Simulation summary

B2 PdIn, Pt_Pd, substitution level 1/16 / r²SCAN / a-axis length: 3.274 Å / doped-site bond distance d_avg, averaged over the 8 nearest neighbours: 2.831 Å / atomic volume change ΔΩ/Ω0: 0.086 %
potassium manganese chloride (P21/m, #11), (010) face, d_slab = 7.8 Å / HISS (remark: not the ground state) / conduction band minimum below the vacuum level: 1.78 eV
BaAgGa6 (P4/mmm, #123), neutral V_Ba, 32 atoms per supercell / HSE (remark: doubtful: the average over energy may be far from the value at the Fermi level itself, and can even change the other way) / density of states within about 0.4 eV of the Fermi energy: 0.252 states/eV per atom
SnGe3Te4 (Amm2, #38) / r2SCAN+rVV10 / avg. distance from Sn to its 6 NNs: 3.057 Å
Ca2LaRuO6 (R-3, #148), Fe_Ru, substitution level 1/4 / r²SCAN / a-axis length: 5.899 Å / cell parameter along the c axis: 13.79 Å / doped-site bond distance d_avg, averaged over the 6 nearest neighbours: 1.889 Å / atomic volume change ΔΩ/Ω0: -1.456 %
Pd15AgSn4 (P4/mmm, #123), neutral V_Pd (site 4 of 6), 40-site supercell, all Δμ = 0 relative to the elemental phases / GGA-PBEsol / energy of formation: 1.40 eV
LaZnPS (R-3m), (11-20) surface, 8.6 Å film / GGA-PBEsol / conduction band minimum below the vacuum level: 2.91 eV
Hg2Zn7CdS4Se6 (Cm, #8) / GGA-PBEsol / V/N: 22.9 Å^3/atom
Rb4K2Fe2O5 (Cm, #8), neutral V_O (site 3 of 3), 26 atoms per supercell / SOGGA / calculated electronic gap between occupied and empty levels: 0.031 eV
CrFeCo2 (I-4m2) / MACE-MPA-0 (machine-learned potential) / enthalpy of formation: 0.06 eV per atom
Ta3W (R-3m, #166), (0001) face, d_slab = 5.6 Å / TM / density of states within about 0.2 eV of the Fermi energy: 1.039 states/eV per atom
BeCd3SeTe3 (Cm) / r²SCAN / electron effective mass m*: 0.14 m0